Computed values

r²SCAN gives Zn₂Pr₄P₂O₅ (R3̄m, no. 166) (face: (1 0 13)) a weighted surface energy of the Wulff shape of 0.73 J m⁻², an equilibrium crystal shape (ECS) flatness of 1.95, a degree of elongation of the equilibrium particle shape of 1 and a formation energy ΔEf for a 5 nm crystallite of -2.432 eV/atom. r²SCAN predicts that monoclinic EuO₂H has a weighted surface energy of the Wulff shape of 0.58 J m⁻², a Wulff area fraction of the main facet family of 33 %, an equilibrium crystal shape (ECS) flatness of 1.59, a degree of elongation of the equilibrium particle shape of 1.19, a Wadell sphericity of the Wulff polyhedron of 0.85 and a formation energy ΔEf for a 5 nm crystallite of -2.341 eV/atom.